Computed values

According to r²SCAN, a V_{O}^0 center in Ni2Ge3O8 [C2/m, monoclinic] has a net moment change per monovacancy (ΔM_vac) of 0.00 Bohr magnetons.